Simulation summary

At the HSE06 on r2SCAN geometries level, an O atom (bonded to 2 In, 1 Ga and 1 Zn at 1.94 to 2.32 Å) in low-density a-InGaZnO4 (ρ = 4.75 g/cm³) (sample 3, generated by quenching, no defect introduced) (remark: such values missed their lab check; a learned potential made the glass) shows a ¹⁷O C_Q of 1.93 MHz.